Calculated properties

Si(111) surface with every top-layer atom capped by a single H, one impact of a neutral 25 eV Ar atom, polar angle 0°, aim 0.1 Å from highest Si, trajectory clearing H at 1.5 Å above the top by 0.10 Å and Si at the top by 0.10 Å, T_slab = 0 K, depth origin at the host's highest atom, positive downward; r2SCAN molecular dynamics (remark: one trajectory, not a mean); gain in potential energy (at 35.1 fs) 9.96 eV; gain in potential energy (at 46.7 fs) 9.31 eV; gain in potential energy (at 112.8 fs) 15.47 eV; gain in potential energy (at 195.2 fs) 13.71 eV; gain in potential energy (at 273.1 fs) 11.43 eV; gain in potential energy (at 308.8 fs) 11.22 eV
amorphous InGaZnO₄, Ga atom (with a share of the trapped electrons; neighbours O at 1.92, 1.93 and 2.00 Å; H at 1.96 Å; nearest metal Ga at 2.49 Å; 1.47 Å from the defect) at an O vacancy holding one H (charge -1; as H on metal; the missing O was bonded to 2 Ga and 1 Zn; nearest metals Ga at 1.5 Å, Ga at 1.5 Å, Zn at 2.0 Å, Zn at 3.8 Å and In at 3.8 Å); LAK ΔSCF on r2SCAN geometries (remark: not checked against measurements; a learned potential made the glass; metals trap two of the electrons, and in HSE06 such forms are almost never as stable as charge +1; without the cell's charged background, about 0.2 eV higher per unit of positive charge); core-level Ga 2p binding-energy shift (relative to its element's mean in the defect-free film) -0.38 eV
rutile tin dioxide (P4₂/mnm), defect pair of tin-site indium and tin-site antimony (In_Sn–Sb_Sn), charge +1, spin 1/2, about Cs symmetry, nucleus: In with 6 O at 2.10 to 2.28 Å, part of the defect, 2.28 Å from the atom with the most spin; DD-PBE0 on HSE06 geometries; quadrupole coupling eQVzz/h of ¹¹⁵In 214 MHz; net spin on the atom (in its Voronoi cell) -0.004 electrons
oxidation of the Si–H bond in the silicon cluster model SiH(SiH₃)F–H by HO₂⁻ in aqueous solution, 3 additional explicit water molecules, 1 M etchant, stepwise oxidation; ωB97M-V/C-PCM//B3LYP-D4 (remark: this method missed its lab check; the change with temperature is unreliable; probably too high, as this functional overestimates saddles with a long O-O bond); log10 of the Eyring rate per bond in s⁻¹ (80 °C, 1 mol/L of etchant) 1.3
HBr attack on an In(OH)₂(H₂O)-PH₂ cluster representing InP with In–P bond rupture in aqueous medium, 3 additional explicit water molecules, 1 M preassociated etchant, incoming ligand binds to the metal first; PBE0-D3(BJ)/SMD//B3LYP-D4 (remark: this method missed its lab check; in ωB97M-V/SMD it lies below a neighboring minimum, so is no barrier from that side; includes the metal's uptake of water; the metal may hold too few waters); Gibbs energy of the third transition state relative to the separated reactants (In-P breaks, 25 °C) -20.2 kJ/mol
amorphous In-Zn mixed oxide with a molar In-to-Zn ratio of 1:2, O atom (bonded to 1 In and 3 Zn at 2.02 to 2.14 Å), pristine structure from quench run 3; r2SCAN meta-GGA (remark: such values missed their lab check; a learned potential made the glass; the sign means little, as η is near 1); quadrupole coupling C_Q of ¹⁷O -3.17 MHz; field-gradient asymmetry η 0.99
an O dangling bond (backed by two Hf) near the interface of amorphous HfO2 on monolayer WSe2, 1.2 Å into the amorphous HfO2 from interface 2, total charge 0, reaction: O-H + H′2 → O-H′ + HH′; r2SCAN+rVV10 (remark: one path at one site in one model; an end point may not be fully relaxed; more than one step, with one saddle converged; not checked against measurements); forward barrier 1.04 eV; reverse barrier 1.04 eV
RuSi (Pm-3m), Ar trapped at a vacancy of Ru, Ar next to 8 Si and 6 Ru; r2SCAN meta-GGA; vibrational energy ħω of Ar in the fixed host (lowest of three modes) 27 meV; vibrational energy ħω of Ar in the fixed host (middle of three modes) 27 meV; vibrational energy ħω of Ar in the fixed host (highest of three modes) 27 meV